| compound | system | theory | remark | Ta 4f7/2 core-level binding energy relative to E_F (calibrated against one experimental peak) [eV] | ΔE_B(Ta 4f7/2) relative to the substrate line [eV] |
|---|---|---|---|---|---|
| pristine tantalum (110) substrate | surface Ta atom (bonded to 10 Ta, and to B of the adsorbate; level with the adsorbate-free surface's top heavy atom; Ta-Ta 2.80 to 3.33 Å, Ta-adsorbate B 2.72 Å) beside reacted BCl3 (split into BCl (on Ta) and 2 × Cl (on Ta)), surface coverage 0.81 nm⁻² | RPBE ΔSCF on r2SCAN+rVV10 geometries | its lab check passed, but had no case like this; other products may be lower | 21.99 | 0.43 |